{"compound": "BaPdAuSn2", "space_group": "No. 129", "method": "r2SCAN", "number of 5s electrons per tin atom in filled states": 1.6, "occupied Sn 5s band center relative to the Fermi level [eV]": -7.27, "number of 5p electrons per tin atom in filled states": 3.0, "occupied Sn 5p band center relative to the Fermi level [eV]": -2.57}
{"compound": "K2SnF6", "space_group": "No. 136", "method": "r2SCAN", "number of 2p electrons per fluorine atom in filled states": 5.7, "normalized first moment of the occupied F 2p projected density of states about the VBM [eV]": -0.93}
{"compound": "Na4(O2)F5", "space_group": "No. 12", "method": "r2SCAN", "number of 2p electrons per oxygen atom in filled states": 3.5, "normalized first moment of the occupied O 2p projected density of states about the VBM [eV]": -6.90, "number of 2p electrons per fluorine atom in filled states": 5.7, "normalized first moment of the occupied F 2p projected density of states about the VBM [eV]": -1.31}
{"compound": "La11Y5O24", "space_group": "No. 5", "method": "r2SCAN", "number of 2p electrons per oxygen atom in filled states": 4.8, "normalized first moment of the occupied O 2p projected density of states about the VBM [eV]": -1.31}
{"compound": "Nb3RuIr2", "space_group": "Cmmm", "method": "r2SCAN", "number of 4d electrons per niobium atom in filled states": 4.1, "occupied Nb 4d band center relative to the Fermi level [eV]": -2.71, "number of 4d electrons per ruthenium atom in filled states": 7.3, "occupied Ru 4d band center relative to the Fermi level [eV]": -2.52, "number of 5d electrons per iridium atom in filled states": 7.9, "occupied Ir 5d band center relative to the Fermi level [eV]": -3.28}
{"compound": "Ni5(TeO3)4Br2", "space_group": "No. 15", "method": "r²SCAN+U+rVV10", "number of 3d electrons per nickel atom in filled states": 8.2, "normalized first moment of the occupied Ni 3d projected density of states about the VBM [eV]": -2.89, "number of 5s electrons per tellurium atom in filled states": 1.4, "normalized first moment of the occupied Te 5s projected density of states about the VBM [eV]": -8.56, "number of 5p electrons per tellurium atom in filled states": 1.9, "normalized first moment of the occupied Te 5p projected density of states about the VBM [eV]": -4.48}
{"compound": "Sr2MnRh4Sn3", "space_group": "No. 115", "method": "r2SCAN", "number of 3d electrons per manganese atom in filled states": 5.5, "occupied Mn 3d band center relative to the Fermi level [eV]": -3.14, "number of 4d electrons per rhodium atom in filled states": 8.6, "occupied Rh 4d band center relative to the Fermi level [eV]": -2.34, "number of 5s electrons per tin atom in filled states": 1.5, "occupied Sn 5s band center relative to the Fermi level [eV]": -7.90}
{"compound": "C15H17NO5S2", "space_group": "No. 4", "method": "r²SCAN+rVV10", "number of 2p electrons per nitrogen atom in filled states": 3.7, "normalized first moment of the occupied N 2p projected density of states about the VBM [eV]": -5.61, "number of 3p electrons per sulfur atom in filled states": 3.3, "normalized first moment of the occupied S 3p projected density of states about the VBM [eV]": -3.20}
{"compound": "La3MgAl2O9", "space_group": "P-3m1", "method": "r2SCAN", "number of 2p electrons per oxygen atom in filled states": 5.0, "occupied O 2p band center relative to the Fermi level [eV]": -2.03}
{"compound": "C3H6ClN3O4", "space_group": "No. 36", "method": "r²SCAN+rVV10", "number of 2p electrons per carbon atom in filled states": 2.4, "normalized first moment of the occupied C 2p projected density of states about the VBM [eV]": -5.10, "number of 1s electrons per hydrogen atom in filled states": 0.5, "normalized first moment of the occupied H 1s projected density of states about the VBM [eV]": -5.66, "number of 2p electrons per oxygen atom in filled states": 4.3, "normalized first moment of the occupied O 2p projected density of states about the VBM [eV]": -3.64}
{"compound": "PbGdAuTe3", "space_group": "No. 63", "method": "r²SCAN+rVV10", "number of 5d electrons per gold atom in filled states": 9.7, "normalized first moment of the occupied Au 5d projected density of states about the VBM [eV]": -4.42, "number of 5s electrons per tellurium atom in filled states": 1.8, "normalized first moment of the occupied Te 5s projected density of states about the VBM [eV]": -11.31, "number of 5p electrons per tellurium atom in filled states": 4.5, "normalized first moment of the occupied Te 5p projected density of states about the VBM [eV]": -2.73}
{"compound": "La2VN2", "space_group": "C2/m", "method": "r2SCAN", "number of 5d electrons per lanthanum atom in filled states": 1.9, "occupied La 5d band center relative to the Fermi level [eV]": -2.35, "number of 4f electrons per lanthanum atom in filled states": 0.2, "occupied La 4f band center relative to the Fermi level [eV]": -2.23, "number of 3d electrons per vanadium atom in filled states": 3.5, "occupied V 3d band center relative to the Fermi level [eV]": -2.38}
{"compound": "Y3InTe6", "space_group": "No. 36", "method": "r²SCAN+rVV10", "number of 5p electrons per tellurium atom in filled states": 4.5, "normalized first moment of the occupied Te 5p projected density of states about the VBM [eV]": -2.23}
{"compound": "Gd2Tl", "space_group": "P63/mmc", "method": "r2SCAN", "number of 5d electrons per gadolinium atom in filled states": 2.1, "occupied Gd 5d band center relative to the Fermi level [eV]": -1.35, "number of 4f electrons per gadolinium atom in filled states": 7.0, "occupied Gd 4f band center relative to the Fermi level [eV]": -5.60, "number of 6s electrons per thallium atom in filled states": 1.3, "occupied Tl 6s band center relative to the Fermi level [eV]": -6.70}
{"compound": "VMn4Ga", "space_group": "No. 12", "method": "r2SCAN", "number of 3d electrons per vanadium atom in filled states": 3.9, "occupied V 3d band center relative to the Fermi level [eV]": -2.04, "number of 3d electrons per manganese atom in filled states": 5.6, "occupied Mn 3d band center relative to the Fermi level [eV]": -3.26, "number of 4s electrons per gallium atom in filled states": 1.3, "occupied Ga 4s band center relative to the Fermi level [eV]": -7.22}
{"compound": "ScFeRuSi2", "space_group": "No. 119", "method": "r2SCAN", "number of 3p electrons per silicon atom in filled states": 3.1, "occupied Si 3p band center relative to the Fermi level [eV]": -3.91}
{"compound": "Cu3Ga", "space_group": "No. 139", "method": "r2SCAN", "number of 3d electrons per copper atom in filled states": 9.7, "occupied Cu 3d band center relative to the Fermi level [eV]": -3.41, "number of 4s electrons per gallium atom in filled states": 1.3, "occupied Ga 4s band center relative to the Fermi level [eV]": -7.29, "number of 4p electrons per gallium atom in filled states": 2.9, "occupied Ga 4p band center relative to the Fermi level [eV]": -4.07}
{"compound": "BiMn6O8(PO4)", "space_group": "No. 216", "method": "r²SCAN+U", "number of 3p electrons per phosphorus atom in filled states": 1.1, "occupied P 3p band center relative to the Fermi level [eV]": -7.56, "number of 2p electrons per oxygen atom in filled states": 5.1, "occupied O 2p band center relative to the Fermi level [eV]": -4.60}
{"compound": "K2UTeO7", "space_group": "No. 14", "method": "r2SCAN", "number of 5s electrons per tellurium atom in filled states": 0.7, "normalized first moment of the occupied Te 5s projected density of states about the VBM [eV]": -9.32, "number of 5p electrons per tellurium atom in filled states": 1.2, "normalized first moment of the occupied Te 5p projected density of states about the VBM [eV]": -5.33, "number of 2p electrons per oxygen atom in filled states": 4.8, "normalized first moment of the occupied O 2p projected density of states about the VBM [eV]": -2.28}
{"compound": "C14H16B2FeO4", "space_group": "No. 12", "method": "r²SCAN+rVV10", "number of 2p electrons per carbon atom in filled states": 2.9, "normalized first moment of the occupied C 2p projected density of states about the VBM [eV]": -5.46, "number of 2p electrons per oxygen atom in filled states": 4.6, "normalized first moment of the occupied O 2p projected density of states about the VBM [eV]": -5.07}
{"compound": "C4H6CuO6", "space_group": "P21/c", "method": "r²SCAN+rVV10", "number of 2p electrons per oxygen atom in filled states": 4.7, "normalized first moment of the occupied O 2p projected density of states about the VBM [eV]": -4.05}
{"compound": "PbHClF2", "space_group": "No. 11", "method": "r2SCAN", "number of 6s electrons per lead atom in filled states": 2.0, "normalized first moment of the occupied Pb 6s projected density of states about the VBM [eV]": -4.98, "number of 6p electrons per lead atom in filled states": 0.8, "normalized first moment of the occupied Pb 6p projected density of states about the VBM [eV]": -2.72, "number of 1s electrons per hydrogen atom in filled states": 0.3, "normalized first moment of the occupied H 1s projected density of states about the VBM [eV]": -6.97}
{"compound": "KLiSnBr6", "space_group": "No. 163", "method": "r²SCAN+rVV10", "number of 3p electrons per potassium atom in filled states": 6.0, "normalized first moment of the occupied K 3p projected density of states about the VBM [eV]": -11.73, "number of 5s electrons per tin atom in filled states": 1.2, "normalized first moment of the occupied Sn 5s projected density of states about the VBM [eV]": -7.12, "number of 5p electrons per tin atom in filled states": 1.9, "number of 4p electrons per bromine atom in filled states": 5.4}
{"compound": "RhPd3Zn4", "space_group": "No. 47", "method": "r2SCAN", "number of 4d electrons per rhodium atom in filled states": 8.8, "occupied Rh 4d band center relative to the Fermi level [eV]": -2.27, "number of 4d electrons per palladium atom in filled states": 9.6, "occupied Pd 4d band center relative to the Fermi level [eV]": -3.42, "number of 3d electrons per zinc atom in filled states": 10, "occupied Zn 3d band center relative to the Fermi level [eV]": -7.40}